r2SCAN meta-GGA gives HfZrCu (space group Cmcm) a calculated energy gap including spin-orbit interaction of 0.00 eV.

r2SCAN meta-GGA gives Mg2HfPd9 (space group P4/mmm) a calculated energy gap including spin-orbit interaction of 0.00 eV.